amorphous InGaO_x (In/Ga = 1/2), O atom (bonded to 1 In and 3 Ga; 3.04 Å from the defect) at an O vacancy (charge 0; the missing O was bonded to 1 In and 3 Ga; nearest metals In at 1.8 Å, Ga at 1.9 Å, Ga at 2.3 Å, Ga at 2.3 Å and Ga at 3.2 Å) by r2SCAN (remark: such values missed their lab check; a learned potential made the glass) → NQCC C_Q for ¹⁷O -1.32 MHz, electric field gradient asymmetry parameter 0.60
low-density non-crystalline InGaZnO4 (mass density 5.24 g/cm³), O atom (bonded to 2 Ga and 1 Zn; 3.52 Å from the defect) at interstitial H (charge +1; as a hydroxyl; nearest metals Ga at 2.4 Å, Ga at 2.5 Å, Ga at 2.5 Å, Ga at 2.6 Å and Zn at 2.8 Å) by LAK on r2SCAN geometries (remark: such values missed their lab check; a learned potential made the glass) → NQCC C_Q for ¹⁷O 3.71 MHz
In-Ga-Zn oxide (amorphous, 4:2:3 metal atomic ratio), O atom (bonded to 2 In, 1 Ga and 1 Zn at 1.86 to 2.41 Å), defect-free quenched configuration #6 by r2SCAN with semicore states (remark: such values missed their lab check; a learned potential made the glass) → NQCC C_Q for ¹⁷O 1.63 MHz
In-Ga-Zn oxide (amorphous, 1:1:2 metal atomic ratio), O atom (bonded to 2 In and 2 Zn; 3.05 Å from the defect) (the higher in coupling of 2 such) at an O vacancy (charge 0; the missing O was bonded to 1 In, 1 Ga and 2 Zn; nearest metals In at 1.5 Å, Zn at 2.2 Å, Zn at 2.3 Å, Ga at 2.7 Å and Zn at 3.5 Å) by LAK on r2SCAN geometries (remark: such values missed their lab check; a learned potential made the glass) → NQCC C_Q for ¹⁷O 1.93 MHz
amorphous Ga-Zn oxide (Ga:Zn = 1:2), O atom (bonded to 2 Ga and 2 Zn; 3.41 Å from the defect) at an O vacancy (charge +2; the missing O was bonded to 1 Ga and 2 Zn; nearest metals Zn at 2.5 Å, Zn at 2.5 Å, Ga at 2.9 Å, Ga at 3.1 Å and Ga at 3.4 Å) by r2SCAN (remark: such values missed their lab check; a learned potential made the glass; includes a lasting rearrangement of the glass) → NQCC C_Q for ¹⁷O 4.56 MHz, electric field gradient asymmetry parameter 0.27
amorphous In-Ga-Zn oxide (In:Ga:Zn = 3:1:1), O atom (bonded to 3 In and 1 Zn; 3.84 Å from the defect) at an O vacancy holding one H (charge +1; as H on metal; the missing O was bonded to 1 In and 3 Zn; nearest metals In at 2.0 Å, Zn at 2.1 Å, Zn at 2.2 Å, Zn at 2.7 Å and Zn at 3.2 Å) by HSE06 on r2SCAN geometries (remark: such values missed their lab check; a learned potential made the glass) → NQCC C_Q for ¹⁷O -3.20 MHz
amorphous In-Zn oxide (In:Zn = 1:1), O atom (bonded to 1 In and 3 Zn; 2.89 Å from the defect) at interstitial H (charge +1; as a hydroxyl; nearest metals Zn at 2.5 Å, Zn at 2.5 Å, In at 2.8 Å, In at 2.9 Å and In at 3.1 Å) by HSE06 on r2SCAN geometries (remark: such values missed their lab check; a learned potential made the glass) → NQCC C_Q for ¹⁷O -1.84 MHz
amorphous In-Zn oxide (In:Zn = 1:3), O atom (bonded to 2 In and 2 Zn; 3.53 Å from the defect) at an O vacancy (charge 0; the missing O was bonded to 1 In and 3 Zn; nearest metals In at 1.7 Å, Zn at 1.8 Å, Zn at 1.9 Å, Zn at 2.3 Å and Zn at 3.4 Å) by HSE06 on r2SCAN geometries (remark: such values missed their lab check; a learned potential made the glass) → NQCC C_Q for ¹⁷O 2.90 MHz
In-Ga-Zn oxide (amorphous, 5:1:3 metal atomic ratio), O atom (bonded to 3 In and 1 Zn at 2.00 to 2.16 Å), defect-free quenched configuration #1 by LAK on r2SCAN geometries (remark: such values missed their lab check; a learned potential made the glass) → NQCC C_Q for ¹⁷O -1.20 MHz
amorphous Ga2O3, O atom (bonded to 3 Ga; 2.68 Å from the defect) at an O vacancy holding two H (charge 0; as two H on metals; the missing O was bonded to 4 Ga; nearest metals Ga at 1.8 Å, Ga at 2.1 Å, Ga at 2.2 Å, Ga at 2.3 Å and Ga at 3.2 Å) by HSE06 on r2SCAN geometries (remark: such values missed their lab check; a learned potential made the glass) → NQCC C_Q for ¹⁷O 6.39 MHz
In-Ga-Zn oxide (amorphous, 10:1:1 metal atomic ratio), O atom (bonded to 3 In and 1 Ga at 1.99 to 2.16 Å), defect-free quenched configuration #2 by LAK on r2SCAN geometries (remark: such values missed their lab check; a learned potential made the glass) → NQCC C_Q for ¹⁷O -1.79 MHz
amorphous In-Ga oxide (In:Ga = 1:5), O atom (bonded to 1 In and 2 Ga; 2.17 Å from the defect) at an O vacancy (charge +2; the missing O was bonded to 4 Ga; nearest metals Ga at 2.2 Å, Ga at 2.2 Å, Ga at 2.5 Å, Ga at 2.7 Å and Ga at 3.5 Å) by r2SCAN (remark: such values missed their lab check; a learned potential made the glass) → NQCC C_Q for ¹⁷O 6.50 MHz, electric field gradient asymmetry parameter 0.35
amorphous In-Ga oxide (In:Ga = 3:1), O atom (bonded to 3 In; 3.08 Å from the defect) at an O vacancy (charge +2; the missing O was bonded to 1 In and 2 Ga; nearest metals Ga at 2.0 Å, Ga at 2.1 Å, In at 2.2 Å, Ga at 3.2 Å and In at 3.2 Å) by LAK on r2SCAN geometries (remark: such values missed their lab check; a learned potential made the glass) → NQCC C_Q for ¹⁷O 3.56 MHz
amorphous InGaO_x (In/Ga = 1/1), O atom (neighbours In at 2.11 Å (which has 5 O), In at 2.14 Å (6 O), In at 2.19 Å (5 O), In at 2.55 Å (5 O); 3.18 Å from the defect) at an O vacancy holding one H (charge +1; as H on metal; the missing O was bonded to 3 In; nearest metals In at 2.0 Å, In at 2.2 Å, In at 2.5 Å, Ga at 3.4 Å and In at 3.4 Å) by LAK on r2SCAN geometries (remark: such values missed their lab check; a learned potential made the glass; the sign means little, as η is near 1) → NQCC C_Q for ¹⁷O -2.53 MHz, electric field gradient asymmetry parameter 0.95
In-Ga-Zn oxide (amorphous, 2:1:1 metal atomic ratio), O atom (bonded to 2 In and 1 Ga; 3.39 Å from the defect) at an O vacancy (charge 0; the missing O was bonded to 3 In and 1 Ga; nearest metals In at 1.8 Å, Ga at 1.9 Å, In at 2.6 Å, In at 3.4 Å and In at 3.6 Å) by HSE06 on r2SCAN geometries (remark: such values missed their lab check; a learned potential made the glass) → NQCC C_Q for ¹⁷O 4.91 MHz
In-Ga-Zn oxide (amorphous, 1:1:4 metal atomic ratio), O atom (bonded to 1 In and 3 Zn; 3.17 Å from the defect) at an O vacancy holding one H (charge +1; as H on metal; the missing O was bonded to 1 In, 1 Ga and 1 Zn; nearest metals In at 1.8 Å, Zn at 2.5 Å, Ga at 2.6 Å, In at 3.2 Å and Zn at 3.4 Å) by r2SCAN (remark: such values missed their lab check; a learned potential made the glass) → NQCC C_Q for ¹⁷O 0.58 MHz, electric field gradient asymmetry parameter 0.33
amorphous GaZnO_x (Ga/Zn = 1/1), O atom (bonded to 2 Ga and 1 Zn; 2.98 Å from the defect) at interstitial H (charge -1; as a hydroxyl; nearest metals Ga at 2.4 Å, Zn at 2.4 Å, Ga at 2.7 Å, Ga at 2.8 Å and Ga at 2.8 Å) by HSE06 on r2SCAN geometries (remark: such values missed their lab check; a learned potential made the glass; metals trap two of the electrons, and in HSE06 such forms are almost never as stable as charge +1; includes a lasting rearrangement of the glass) → NQCC C_Q for ¹⁷O 5.93 MHz
In-Ga-Zn oxide (amorphous, 2:3:1 metal atomic ratio), O atom (bonded to 1 In and 3 Ga; 3.26 Å from the defect) at interstitial H (charge -1; as a hydroxyl; nearest metals Ga at 2.5 Å, Ga at 2.6 Å, Ga at 2.6 Å, In at 2.9 Å and In at 2.9 Å) by r2SCAN (remark: such values missed their lab check; a learned potential made the glass; it may ionize in a larger cell; metals trap two of the electrons, and in HSE06 such forms are almost never as stable as charge +1) → NQCC C_Q for ¹⁷O 2.66 MHz, electric field gradient asymmetry parameter 0.78
In-Ga-Zn oxide (amorphous, 5:1:6 metal atomic ratio), O atom (bonded to 1 Ga and 3 Zn; 3.40 Å from the defect) at interstitial H (charge -1; as H on metal; nearest metals Zn at 1.6 Å, In at 2.0 Å, Zn at 3.0 Å, Ga at 3.1 Å and Zn at 3.2 Å) by r2SCAN (remark: such values missed their lab check; a learned potential made the glass; usually not the lowest form at this charge) → NQCC C_Q for ¹⁷O 4.09 MHz, electric field gradient asymmetry parameter 0.49
In-Ga-Zn oxide (amorphous, 2:1:2 metal atomic ratio), O atom (bonded to 2 In and 1 Zn; to 3 In and 1 Zn without the defect; 2.79 Å from the defect) at an O vacancy (charge 0; the missing O was bonded to 3 In and 1 Ga; nearest metals Ga at 1.8 Å, In at 2.0 Å, In at 2.4 Å, In at 2.5 Å and Ga at 3.5 Å) by HSE06 on r2SCAN geometries (remark: such values missed their lab check; a learned potential made the glass) → NQCC C_Q for ¹⁷O 4.32 MHz
amorphous InZnO_x (In/Zn = 1/2), O atom (of a hydroxyl; neighbours Zn at 2.07 Å (which has 4 O), In at 2.16 Å (5 O), In at 2.20 Å (6 O); H at 0.966 Å; 0.97 Å from the defect) at interstitial H (charge +1; as a hydroxyl; nearest metals Zn at 2.5 Å, Zn at 2.6 Å, In at 2.6 Å, In at 2.6 Å and Zn at 2.8 Å) by LAK on r2SCAN geometries (remark: such values missed their lab check; a learned potential made the glass) → NQCC C_Q for ¹⁷O -7.14 MHz, electric field gradient asymmetry parameter 0.24
In-Ga-Zn oxide (amorphous, 1:3:6 metal atomic ratio), O atom (bonded to 1 In and 2 Zn; 3.56 Å from the defect) at interstitial H (charge -1; as a hydroxyl; nearest metals Zn at 2.4 Å, Zn at 2.7 Å, In at 2.7 Å, In at 2.7 Å and In at 2.8 Å) by HSE06 on r2SCAN geometries (remark: such values missed their lab check; a learned potential made the glass; metals trap two of the electrons, and in HSE06 such forms are almost never as stable as charge +1; includes a lasting rearrangement of the glass) → NQCC C_Q for ¹⁷O 5.19 MHz
amorphous In-Ga-Zn oxide (In:Ga:Zn = 1:3:2), O atom (bonded to 2 Ga and 1 Zn at 1.85 to 1.93 Å), defect-free, quenched sample 5 by r2SCAN (remark: such values missed their lab check; a learned potential made the glass) → NQCC C_Q for ¹⁷O 5.95 MHz, electric field gradient asymmetry parameter 0.28
amorphous InGaO_x (In/Ga = 2/1), O atom (bonded to 4 In; 2.70 Å from the defect) at interstitial H (charge -1; as H on metal; nearest metals In at 1.9 Å, In at 1.9 Å, In at 2.8 Å, In at 3.0 Å and In at 3.3 Å) by HSE06 on r2SCAN geometries (remark: such values missed their lab check; a learned potential made the glass; usually not the lowest form at this charge; includes a lasting rearrangement of the glass) → NQCC C_Q for ¹⁷O 2.69 MHz